DFT results

Within DFT (r2SCAN), a Zn atom (with a share of the trapped electrons; neighbours O at 1.95, 1.96 and 2.10 Å; nearest metal In at 2.49 Å; 3.08 Å from the defect) at interstitial H (charge -1; as a hydroxyl; nearest metals Ga at 2.3 Å, Zn at 2.5 Å, Zn at 2.6 Å, In at 3.0 Å and Zn at 3.1 Å) in InGaZnO4 (amorphous, quench rate = 3 K/ps) (remark: such values missed their lab check; a learned potential made the glass; it may ionize in a larger cell; metals trap two of the electrons, and in HSE06 such forms are almost never as stable as charge +1) is found to have a quadrupole coupling C_Q of ⁶⁷Zn of 21.3 MHz and a field-gradient asymmetry η of 0.70.